First-principles data

formula; method; Mo-I distance (new bond in the first product) [Å]; Mo-I Mayer bond order (new bond in the first product); Hirshfeld charge on the Mo in the first product [e]; H-Cl distance (new bond in the second product) [Å]; H-Cl Mayer bond order (new bond in the second product)
reaction of MoCl3I2 with HI to form MoCl2I3 and HCl in the gas phase; ωB97X-D3(BJ); 2.59; 1.27; 0.47; 1.28; 0.99